Computed values

Task: estimate the PET-MAD-S 1.6 (machine-learned potential) result for BYNO (Fm-3m) (+1.5% biaxial strain in the (001) plane, other dimensions held).
Answer: energy relative to the unstrained cell 6.968 meV/atom and mean in-plane stress, positive in tension 4.738 GPa

Task: estimate the PET-MAD-S 1.6 (machine-learned potential) result for SnGe2N4 (Imma) (-0.75% biaxial strain in the (001) plane).
Answer: energy relative to the unstrained cell 1.476 meV/atom and mean in-plane stress, positive in tension -2.869 GPa

Q: What does GFN1-xTB (tight binding) give for GeSiC2 (R3m) (-0.5% biaxial strain in the (11-20) plane)?
A: The energy relative to the unstrained cell is 0.772 meV/atom and the mean in-plane stress, positive in tension is -2.119 GPa.

Task: estimate the WC result for marcasite-type iron diselenide (Pnnm) (+2% biaxial strain in the (010) plane).
Answer: energy relative to the unstrained cell 12.49 meV/atom and mean in-plane stress, positive in tension 5.865 GPa